First-principles data

At the r2SCAN level, Na2GeO3 (space group Cmc21) (remark: signs depend on the cell's orientation) shows a second-harmonic coefficient (d33) of 0.03 pm/V.